| crystal | space group | system | method | result |
|---|---|---|---|---|
| LaPtCuSn2 | P21/m | - | r2SCAN | mean interband ε2 from 800 to 2500 nm 20 |
| tetragonal F6 O1 Zn4 | P4_2/nmc | - | r2SCAN | volume 10.8 Å³ per atom |
| Ba2In2Sn | C2/m | 119Sn Mössbauer spectrum | r2SCAN | isomer shift against CaSnO3 or SnO2 (Sn) 1.94 mm/s; quadrupole splitting (Sn) 0.78 mm/s; field gradient Vzz (Sn) -9.31 ×10²¹ V/m²; field gradient's asymmetry (Sn) 0.21 |
| W2RuB2 | Immm | - | r2SCAN | plasma frequency 4.54 eV; rms Fermi velocity 4.93 ×10⁵ m/s; resistivity times mean free path 12.6 ×10⁻¹⁶ Ω m²; lowest plasma frequency 3.32 eV; highest plasma frequency 5.20 eV; resistivity times mean free path along best axis 10.4 ×10⁻¹⁶ Ω m² |
| hexagonal La1 Pd1 Tl1 | P-62m | - | r2SCAN | mean Bader basin volume (La) 22.8 Å³; mean Bader basin volume (Pd) 24.2 Å³; mean Bader basin volume (Tl) 26.9 Å³ |
| rhombohedral ordered Ba0.25Sr0.75Mg2 | R3m | - | r2SCAN | absorption of a small sphere in water (400 to 700 nm) 34 μm²/μm³; absorption of a small sphere in water (700 to 1350 nm) 3.5 μm²/μm³ |
| orthorhombic Ag1 Bi1 F2 Se1 | Cmcm | - | r2SCAN | mean electron effective mass 0.49 electron masses |
| orthorhombic B14 Na1 Sc1 | Imma | - | r2SCAN | electron mass (along a) 0.23 m_e; electron mass (along b) 0.39 m_e; electron mass (along c) 0.79 m_e |